Compound	Space group	Theory	Average electron effective mass [m_0]
GaScO3	P3m1, trigonal	PBE+D3(BJ)	0.32